First-principles data

BiS3Sc [R3c], -1% biaxial strain in the (0001) plane; HSE; calculated bandgap energy: 2.40 eV
gamma-InSe [R3m], +2.4% biaxial strain in the (10-10) plane; CAM-B3LYP; calculated Eg^dir: 3.368 eV [experiment: unstrained InSe (rhombohedral, R3m): smallest direct gap = 1.35 eV]
ordered Hf1.5Ti0.5CO [P-3m1]; SevenNet-l3i5 (machine-learned potential); Hill shear modulus: 48.94 GPa; E_VRH: 136.4 GPa; C11: 331.5 GPa; C12: 153.3 GPa; C13: 146.4 GPa; C33: 381.3 GPa
CrMnTi2Zr2 [Cmcm]; PET-OMat-S (machine-learned potential); enthalpy of formation: -0.05 eV per atom
Au6InSr2 [Fm-3m], at 2 GPa; r²SCAN; average volume per atom: 23.3 Å3/atom
CaFeO6SnSr [F-43m]; GGA-PBEsol; DOS within ~0.2 eV of EF: 0.459 states/eV per atom; spin polarisation in the vicinity of the Fermi level: -68.76 %; maximum spin magnetic moment on a single atom: 2.620 μB
HfZrVS6 [Cm], spins ferromagnetic; rVV10; lattice constant a: 13.13 Å; b-axis length: 3.592 Å; length of lattice vector c: 8.437 Å; D_calc: 4.434 g/cm³; mean nearest-neighbour distance: 2.479 Å; ∠(a, c) of the conventional cell: 105.0 deg
ordered Cd0.5Hg0.5S0.25Se0.5Te0.25 [Amm2]; optB86b-vdW (remark: doubtful: it includes the strain energy of another functional's geometry); enthalpy of formation: -0.31 eV per atom